Calculated properties

HfZrCSb (P-3m1) was studied in r2SCAN, where its plasma frequency equals 4.99 eV, its rms Fermi velocity equals 6.09 ×10⁵ m/s, its resistivity times mean free path equals 12.5 ×10⁻¹⁶ Ω m², its lowest plasma frequency equals 4.06 eV, its highest plasma frequency equals 5.40 eV and its resistivity times mean free path along best axis equals 10.6 ×10⁻¹⁶ Ω m².
Within r2SCAN, La2Co5Zn12 (R-3m) is found to have a plasma frequency of 3.00 eV, a rms Fermi velocity of 3.67 ×10⁵ m/s, a resistivity times mean free path of 24.9 ×10⁻¹⁶ Ω m², a lowest plasma frequency of 2.83 eV, a highest plasma frequency of 3.33 eV and a resistivity times mean free path along best axis of 22.2 ×10⁻¹⁶ Ω m².
Sr2PtCu3Sn4 (P-4m2) was studied in r2SCAN, where its plasma frequency equals 5.17 eV, its rms Fermi velocity equals 7.52 ×10⁵ m/s, its resistivity times mean free path equals 14.5 ×10⁻¹⁶ Ω m², its lowest plasma frequency equals 3.09 eV, its highest plasma frequency equals 5.94 eV and its resistivity times mean free path along best axis equals 11.2 ×10⁻¹⁶ Ω m².
Within r2SCAN, Mg6Ag5Zn (P2/m) is found to have a plasma frequency of 7.58 eV, a rms Fermi velocity of 12.4 ×10⁵ m/s, a resistivity times mean free path of 10.9 ×10⁻¹⁶ Ω m², a lowest plasma frequency of 7.40 eV, a highest plasma frequency of 7.83 eV and a resistivity times mean free path along best axis of 10.2 ×10⁻¹⁶ Ω m².